First-principles data

## As dangling bond (backed by two Ga and one As) near the interface of Al2O3 on As-terminated GaAs(001), 1.6 Å into the GaAs from interface 2, the lower As-terminated (001) face of GaAs against Al2O3, total charge 0, reaction: As• + H2 → As-H + H
LC-ωPBE results
remark: one path at one site in one model; the bonds that change differ from those named; the released atom ends up bonded, not free; not checked against measurements
energy of the transition state relative to the neutral passivated site alone and a free H atom: -1.47 eV
energy of the final state relative to the neutral passivated site alone and a free H atom: -2.27 eV